Calculated properties

PBE+D3(BJ) predicts that orthorhombic BrSSb (Pnma) (-1.2% equibiaxial strain in (100)) has a longest Sb bond length in the first coordination shell of 2.937 Å and an ε⊥ (normal to the (100) plane) of 0.979 %.

DFT (PBEsol) predicts that orthorhombic AlAsGaSb (Pmm2) (-0.75% strain applied along the [100] axis) has a longest Sb bond length in the first coordination shell of 2.631 Å and an average lateral strain of 0.183 %.

r2SCAN meta-GGA gives orthorhombic AlAs₂Ga₆InSb₆ (Imm2) (-0.8% strain applied along the [010] axis) a longest Sb bond length in the first coordination shell of 2.730 Å and an average lateral strain of 0.211 %.

r²SCAN+D3(BJ) gives monoclinic S₃Sb₄Se₃ (P2₁/m) (-1% equibiaxial strain in (001)) a longest Sb bond length in the first coordination shell of 3.460 Å and an ε⊥ (normal to the (001) plane) of 1.000 %.

r²SCAN+D3(BJ) predicts that monoclinic Bi₃SbTe₆ (Pm) (+2.4% strain applied along the [100] axis) has a longest Sb bond length in the first coordination shell of 3.267 Å and an average lateral strain of -0.794 %.

r2SCAN meta-GGA predicts that orthorhombic As₂Ga₃InSb₂ (Amm2) has a longest Sb bond length in the first coordination shell of 2.748 Å.

DFT (PBEsol) gives orthorhombic Al₄PSb₃ (Pmm2) (+2% equibiaxial strain in (001)) a longest Sb bond length in the first coordination shell of 2.719 Å and an ε⊥ (normal to the (001) plane) of -2.115 %.

DFT (PBE) gives monoclinic MnO₇Sb₂Zn (C2) (-1.6% strain applied along the [010] axis) a longest Sb bond length in the first coordination shell of 2.100 Å and an average lateral strain of 0.471 %.

r2SCAN meta-GGA predicts that monoclinic GaIn₂Sb₃ (Cc) (+0.5% equibiaxial strain in (010)) has a longest Sb bond length in the first coordination shell of 2.848 Å and an ε⊥ (normal to the (010) plane) of -0.312 %.

DFT (PBE) gives monoclinic As₂Ga₈P₃Sb₃ (Pm) (+2.4% equibiaxial strain in (100)) a longest Sb bond length in the first coordination shell of 2.721 Å and an ε⊥ (normal to the (100) plane) of -1.131 %.

DFT (PBEsol) gives orthorhombic AsGaInSb (Pmm2) (+0.8% equibiaxial strain in (100)) a longest Sb bond length in the first coordination shell of 2.783 Å and an ε⊥ (normal to the (100) plane) of -0.515 %.

DFT (PBEsol) predicts that GeBiSbTe4 (C2/m) (-2.4% biaxial strain in the (001) plane) has a longest Sb bond length in the first coordination shell of 3.205 Å and an ε⊥ (normal to the (001) plane) of 3.395 %.

r²SCAN+D3(BJ) gives orthorhombic Sb₂Se₃ (-2.25% equibiaxial strain in (100)) a longest Sb bond length in the first coordination shell of 2.992 Å and an ε⊥ (normal to the (100) plane) of 2.595 %.

r2SCAN meta-GGA gives triclinic Al₂As₅In₄Sb (P1) a longest Sb bond length in the first coordination shell of 2.753 Å.

DFT (PBE) predicts that In5AlSb6 (Cm) (+1.5% uniaxial strain along [010]) has a longest Sb bond length in the first coordination shell of 2.905 Å and an average lateral strain of -0.466 %.

DFT-LDA predicts that AgSb2Au (Cmmm) (at 1.5 GPa) has a longest Sb bond length in the first coordination shell of 3.187 Å and a ΔV/V0 of -1.720 %.

DFT (PBEsol) gives monoclinic AlB₂InSb₄ (Cm) (-1% equibiaxial strain in (001)) a longest Sb bond length in the first coordination shell of 2.692 Å and an ε⊥ (normal to the (001) plane) of 0.895 %.

DFT (PBEsol) gives In6AlAs5Sb2 (Cm) (-0.5% uniaxial strain along [010]) a longest Sb bond length in the first coordination shell of 2.808 Å and an average lateral strain of 0.140 %.

r²SCAN+D3(BJ) gives monoclinic SSb₂Te₂ (Cm) (external pressure of 6 GPa) a longest Sb bond length in the first coordination shell of 3.081 Å and a ΔV/V0 of -15.10 %.

r2SCAN meta-GGA gives orthorhombic Na₃Sb (Pmm2) (external pressure of 4 GPa) (remark: doubtful) a longest Sb bond length in the first coordination shell of 3.318 Å.

r2SCAN meta-GGA predicts that stibiocolumbite (NbO₄Sb) (+0.5% equibiaxial strain in (001)) has a longest Sb bond length in the first coordination shell of 2.568 Å.

DFT (PBEsol) predicts that monoclinic As₂GaIn₄Sb₃ (Cm) (+1.5% equibiaxial strain in (100)) has a longest Sb bond length in the first coordination shell of 2.851 Å and an ε⊥ (normal to the (100) plane) of -1.156 %.

DFT (PBEsol) gives orthorhombic AsGaIn₃Sb₃ (Pmm2) (+0.8% strain applied along the [010] axis) a longest Sb bond length in the first coordination shell of 2.801 Å and an average lateral strain of -0.264 %.

PBE+D3(BJ) predicts that BiSbSe3 (Pnma) (-1% uniaxial strain along [010]) has a longest Sb bond length in the first coordination shell of 3.046 Å and an average lateral strain of 0.298 %.

DFT (PBEsol) gives monoclinic As₃Ga₅Sb₂ (Cm) (-2.4% equibiaxial strain in (001)) a longest Sb bond length in the first coordination shell of 2.624 Å and an ε⊥ (normal to the (001) plane) of 1.794 %.

r2SCAN meta-GGA gives marcasite-type NiSb₂ (-1.6% equibiaxial strain in (010)) a longest Sb bond length in the first coordination shell of 2.870 Å and an ε⊥ (normal to the (010) plane) of 0.824 %.

r2SCAN meta-GGA predicts that monoclinic In₄N₂PSb (Cm) (-1% equibiaxial strain in (001)) has a longest Sb bond length in the first coordination shell of 2.805 Å and an ε⊥ (normal to the (001) plane) of 1.112 %.

PBE+D3(BJ) gives BiSb3Te6 (Pm) (-1% uniaxial strain along [010]) a longest Sb bond length in the first coordination shell of 3.201 Å and an average lateral strain of 0.333 %.

DFT (PBE) predicts that CdSb (Pbca) (+1.5% biaxial strain in the (001) plane) has a longest Sb bond length in the first coordination shell of 3.229 Å and an ε⊥ (normal to the (001) plane) of -1.220 %.

DFT (PBE) predicts that orthorhombic LiO₂Sb (Pmma) (+3% equibiaxial strain in (001)) has a longest Sb bond length in the first coordination shell of 2.264 Å and an ε⊥ (normal to the (001) plane) of -2.566 %.

PBE+D3(BJ) gives monoclinic Br₃Sb (C2/m) (-0.8% strain applied along the [100] axis) a longest Sb bond length in the first coordination shell of 2.832 Å and an average lateral strain of 0.214 %.

DFT (PBE) gives Li2AgSb (Cmcm) (+1.6% biaxial strain in the (001) plane) a longest Sb bond length in the first coordination shell of 3.129 Å and an ε⊥ (normal to the (001) plane) of -0.756 %.